{"compound": "low-density amorphous structure of InGaZnO4 at 5.53 grams per cubic centimetre", "system": "O atom (bonded to 2 Ga and 1 Zn; 2.95 Å from the defect) at interstitial H (charge -1; as H on metal; nearest metals Ga at 1.6 Å, Zn at 2.0 Å, Ga at 2.6 Å, Zn at 3.1 Å and In at 3.2 Å)", "method": "r²SCAN", "remark": "not checked against measurements; a learned potential made the glass; usually not the lowest form at this charge; without the cell's charged background, about 0.2 eV higher per unit of positive charge; with the core hole its sign may differ", "initial-state O 1s binding energy relative to the average for oxygen in the defect-free film [eV]": -0.65, "ΔE_B(O 1s, initial state) with respect to the same site in the defect-free cell [eV]": -0.25}